Calculated properties

MS2 run on Sn2SSe, sheet finished: electron affinity = 3.30 eV
DFT (PBEsol) run on Bi2SSeTe, 2D sheet, under an in-plane biaxial strain of -0.75% (remark: doubtful) finished: electron affinity = 4.59 eV